DFT results

Calculations on an F atom in an interstitial site at the Σ11 (113) symmetric tilt grain boundary with tilt axis [1-10] in fluorite NiSi$_2$ (1 solute atom per 0.72 nm²) with RPBE (remark: not checked against measurements) yield a Rice-Wang change in the work of separation per solute atom (negative if embrittling) (solute at its most stable site on either fracture surface) of -1.21 eV. Calculations on interstitial B at the metastable form of the coincidence interface of Si-terminated NiSi2(111) with O-terminated α-quartz SiO2(0001) (1 solute per 0.88 nm², 7:4 surface unit cell match, twist angle 19.1°, SiO$_2$ strain 2.4% and 2.4%) with r2SCAN (remark: this method missed its lab check; an idealized interface, with no sites tried inside the SiO2; the partner has distorted; the clean interface may be only metastable; the conductor would break within itself first; the fracture surfaces are metastable; the bare oxygen-rich face may have a lower form) yield a Rice-Wang change in the work of separation per solute atom (negative if embrittling) (solute on the NiSi2 fracture surface) of -0.21 eV and a change in the work of separation per area (solute on the NiSi2 fracture surface) of -0.04 J/m². Calculations on O solute at the Σ7(321)[-111] STGB of fcc Cu (1 solute atom per 0.96 nm²) with PBEsol (remark: only its sign in r2SCAN was checked against measurements) yield a Rice-Wang change in the work of separation per solute atom (negative if embrittling) (solute at its most stable site on either fracture surface) of -1.24 eV. Calculations on RuAl (CsCl prototype), Σ3 (112)[1-10] symmetric tilt grain boundary, Ag on Al site (1 solute atom per 0.87 nm²) with r2SCAN (remark: not checked against measurements; a lower, rearranged form isn't counted; the host has moments that may be an artifact) yield a Rice-Wang change in the work of separation per solute atom (negative if embrittling) (solute left where the cleavage finds it) of -1.16 eV, a change in the work of separation per area (solute left where the cleavage finds it) of -0.21 J/m² and a free-surface segregation energy from a substitutional site in bulk RuAl (negative if bound) (solute left where the cleavage finds it) of -1.79 eV. Calculations on As substituting for Si at the (011) twin boundary in MnP-type NiSi (one solute atom per 0.66 nm²) with r2SCAN (remark: not checked against measurements) yield a Rice-Wang change in the work of separation per solute atom (negative if embrittling) (solute at its most stable site on either fracture surface) of -1.32 eV, a change in the work of separation per area (solute at its most stable site on either fracture surface) of -0.32 J/m² and a free-surface segregation energy from a substitutional site in bulk NiSi (negative if bound) (solute at its most stable site on either fracture surface) of -1.41 eV. With r2SCAN, we obtain for interstitial O at the coincidence interface of Pnma NiSi(010) with Ta-terminated WC-type TaN(0001) (one solute atom per 1.42 nm², matched at 5:19 surface cells, rotated by 7.4°, TaN strained by 3.5% and -3%) (remark: this method missed its lab check; an idealized interface, with no sites tried inside the TaN; the host has moments that may be an artifact; the conductor would break within itself first) a Rice-Wang change in the work of separation per solute atom (negative if embrittling) (solute on the TaN fracture surface) of -2.47 eV and a change in the work of separation per area (solute on the TaN fracture surface) of -0.28 J/m². With r2SCAN, we obtain for Ag substituting for Sc at the Σ5 (210)[001] symmetric tilt grain boundary in L12 Al3Sc (one solute atom per 1.12 nm²) (remark: not checked against measurements) a Rice-Wang change in the work of separation per solute atom (negative if embrittling) (solute at its most stable site on either fracture surface) of -0.26 eV, a change in the work of separation per area (solute at its most stable site on either fracture surface) of -0.04 J/m² and a free-surface segregation energy from a substitutional site in bulk Al3Sc (negative if bound) (solute at its most stable site on either fracture surface) of -1.32 eV. Calculations on F at the Σ7 (321)[-111] symmetric tilt grain boundary in fcc Ir (one solute atom per 0.83 nm²) with PBEsol (remark: only its sign in r2SCAN was checked against measurements) yield a Rice-Wang change in the work of separation per solute atom (negative if embrittling) (solute at its most stable site on either fracture surface) of -3.47 eV. Calculations on hcp Ru Σ7 (21-30)[0001] symmetrical tilt grain boundary with F impurity (1 solute atom per 0.61 nm²) with r2SCAN (remark: only its sign was checked against measurements; the host has moments that may be an artifact) yield a Rice-Wang change in the work of separation per solute atom (negative if embrittling) (solute at its most stable site on either fracture surface) of -3.66 eV and a change in the work of separation per area (solute at its most stable site on either fracture surface) of -0.96 J/m². With PBEsol, we obtain for S at the Σ5 (310)[001] symmetric tilt grain boundary in fcc Rh (one solute atom per 0.91 nm²) (remark: only its sign in r2SCAN was checked against measurements) a Rice-Wang change in the work of separation per solute atom (negative if embrittling) (solute at its most stable site on either fracture surface) of -2.10 eV. With PBEsol, we obtain for copper at the coincidence-lattice interface of ruthenium (0001) with the titanium-terminated (111) face of TiN (1 solute per 1.01 nm², 16:13 surface unit cell match, twist angle 13.9°, TiN strain 0.3% and 0.3%) (remark: the same calculation in r2SCAN missed its lab check; an idealized interface, with no sites tried inside the TiN; the conductor would break within itself first) a Rice-Wang change in the work of separation per solute atom (negative if embrittling) (solute on the Ru fracture surface) of -0.19 eV. With RPBE, we obtain for Si at the Ir(111)/TiN(111) coincidence interface with N-terminated TiN (1 solute per 1.02 nm², 16:13 surface unit cell match, twist angle 13.9°, TiN strain 0.8% and 0.8%) (remark: the same calculation in r2SCAN missed its lab check; an idealized interface, with no sites tried inside the TiN) a Rice-Wang change in the work of separation per solute atom (negative if embrittling) (solute on the Ir fracture surface) of 0.12 eV. With r2SCAN, we obtain for interstitial F at the coincidence interface of C54 TiSi2(001) with Ta-terminated WC-type TaN(0001) (one solute atom per 1.38 nm², matched at 7:19 surface cells, rotated by 4.2°, TaN strained by -1.2% and -1.8%, with a the shortest axis and c the longest) (remark: this method missed its lab check; an idealized interface, with no sites tried inside the TaN; the host has moments that may be an artifact; the conductor would break within itself first) a Rice-Wang change in the work of separation per solute atom (negative if embrittling) (solute on the TiSi2 fracture surface) of -1.84 eV and a change in the work of separation per area (solute on the TiSi2 fracture surface) of -0.21 J/m². With RPBE, we obtain for B at the coincidence interface of Ru(0001) with bcc Ta(110) (one solute atom per 0.76 nm², matched at 6:5 surface cells, rotated by 19.5°, Ta strained by 0.2% and -1.8%) (remark: the same calculation in r2SCAN missed its lab check; an idealized interface, with no sites tried inside the Ta; the conductor would break within itself first) a Rice-Wang change in the work of separation per solute atom (negative if embrittling) (solute on the Ta fracture surface) of 0.04 eV. With PBEsol, we obtain for Zn at the bcc Mo Σ5 (310)[001] symmetric tilt GB (1 solute atom per 0.78 nm²) (remark: only its sign in r2SCAN was checked against measurements) a Rice-Wang change in the work of separation per solute atom (negative if embrittling) (solute at its most stable site on either fracture surface) of -1.42 eV. With r2SCAN, we obtain for Ag at the coincidence boundary between Mo (001) and TiN (001) (1 solute per 0.79 nm², 8:9 surface unit cell match, twist angle 45°, TiN strain -0.7% and -0.7%) (remark: this method missed its lab check; an idealized interface, with no sites tried inside the TiN) a Rice-Wang change in the work of separation per solute atom (negative if embrittling) (solute on the Mo fracture surface) of -0.19 eV and a change in the work of separation per area (solute on the Mo fracture surface) of -0.04 J/m². With r2SCAN, we obtain for O at the coincidence interface of Cu(111) with bcc Ta(110) (one solute atom per 0.78 nm², matched at 14:10 surface cells, rotated by 10.2°, Ta strained by 3.1% and -2.7%) (remark: this method missed its lab check; an idealized interface, with no sites tried inside the Ta; the conductor would break within itself first) a Rice-Wang change in the work of separation per solute atom (negative if embrittling) (solute on the Cu fracture surface) of 2.36 eV and a change in the work of separation per area (solute on the Cu fracture surface) of 0.49 J/m². With RPBE, we obtain for P incorporated on an interfacial Al lattice site in a commensurate Al$_3$Sc(111)/Ru(0001) heterostructure (areal solute density 1/0.87 nm⁻², commensurate 3:13 surface cells, θ = 16.1°, ε(Ru) = 2.7%, 2.7%) (remark: the same calculation in r2SCAN missed its lab check; an idealized interface, with no sites tried inside the Ru; the conductor would break within itself first) a Rice-Wang change in the work of separation per solute atom (negative if embrittling) (solute on the Al3Sc fracture surface) of -0.34 eV. Calculations on Cl substituting for Al at the coincidence interface of Al-terminated θ-CuAl2(001) with two sheets of graphene (solute coverage of one atom per 1.08 nm², surface unit cells matched 3:20, relative rotation 15°, 3.5% and -0.4% strain on graphene) with r²SCAN+rVV10 (remark: the same calculation in r2SCAN missed its lab check; an idealized interface, with no sites tried inside the graphene) yield a Rice-Wang change in the work of separation per solute atom (negative if embrittling) (solute on the CuAl2 fracture surface) of -0.99 eV and a change in the work of separation per area (solute on the CuAl2 fracture surface) of -0.15 J/m². Calculations on B on the Si site at the coincidence interface between tetragonal MoSi$_2$(110) and Ta-terminated TaN(0001) in the WC structure (1 solute per 0.71 nm², 4:9 surface unit cell match, twist angle 0.1°, TaN strain 2.8% and 2.5%) with PBEsol (remark: the same calculation in r2SCAN missed its lab check; an idealized interface, with no sites tried inside the TaN; the conductor would break within itself first) yield a Rice-Wang change in the work of separation per solute atom (negative if embrittling) (solute on the TaN fracture surface) of 0.77 eV. Calculations on interstitial C segregated to the RhAl(110)/α-quartz SiO$_2$(0001) interface with O termination of the SiO$_2$ (1 solute per 1.25 nm², 10:6 surface unit cell match, twist angle 0°, SiO$_2$ strain 0.9% and -1.1%) with PBEsol (remark: the same calculation in r2SCAN missed its lab check; an idealized interface, with no sites tried inside the SiO2; the partner has distorted; the conductor would break within itself first; the fracture surfaces are metastable; the bare oxygen-rich face may have a lower form) yield a Rice-Wang change in the work of separation per solute atom (negative if embrittling) (solute on the RhAl fracture surface) of 0.25 eV. Calculations on Cl-for-Co substitution at the Σ5 (310)[001] STGB of fluorite CoSi$_2$ (1 solute atom per 0.89 nm²) with RPBE (remark: not checked against measurements; the host has moments that may be an artifact; the fracture surfaces are metastable) yield a Rice-Wang change in the work of separation per solute atom (negative if embrittling) (solute left where the cleavage finds it) of -4.58 eV. Calculations on substitutional S on the Ni sublattice at the Σ9 (221)/[1-10] STGB in CsCl-type NiAl (1 solute atom per 0.74 nm²) with PBEsol (remark: not checked against measurements; the cut leaves faces that lie above the crystal's plain ones) yield a Rice-Wang change in the work of separation per solute atom (negative if embrittling) (solute at its most stable site on either fracture surface) of -3.13 eV. With RPBE, we obtain for substitutional P on Cu sites at the (101)[010] symmetric tilt grain boundary of θ-phase CuAl$_2$ (1 solute atom per 0.92 nm²) (remark: not checked against measurements; a lower structure of the clean boundary exists) a Rice-Wang change in the work of separation per solute atom (negative if embrittling) (solute at its most stable site on either fracture surface) of -0.86 eV.